Simulation summary

ScTaO4 (I41md), (110) surface, 7.1 Å film; MACE-MPA-0 (machine-learned potential); surface energy: 1.0 J m-2
Ag₂S(010) (Cmcm, no. 63), 13.9-Å-thick slab; DFT-r2SCAN; surface energy: 0.3 J m-2
tetragonal WO₃(100) (P4/ncc, no. 130), 10.5-Å-thick slab; DFT-r2SCAN (remark: doubtful: it includes the strain energy of another functional's geometry); surface energy: 0.9 J m-2
ZnO(10-10), 5.6-Å-thick slab; DFT-PBE; surface energy: 1.0 J m-2